BSb (F-43m) / r2SCAN / bulk modulus 105 GPa
Rb2PdC2 (P-3m1) / PET-OMat-S+D3(BJ) (machine-learned potential) / bulk modulus 34 GPa
HfTiN2 (Cm) / SevenNet-0 (machine-learned potential) / bulk modulus 286 GPa
InRu (Pm-3m) / PET-OMat-S (machine-learned potential) / bulk modulus 154 GPa
PbSi5C2Ge4 (Cm) / PET-OMat-S (machine-learned potential) / bulk modulus 82 GPa
ordered InTe0.25Se0.25S0.5 (P3m1) / rVV10 / bulk modulus 29 GPa
ScBiO2Se (I4mm) / MACE-MPA-0+D3(BJ) (machine-learned potential) / bulk modulus 73 GPa
ordered WS0.75Te1.25 (P3m1) / rVV10 / bulk modulus 49 GPa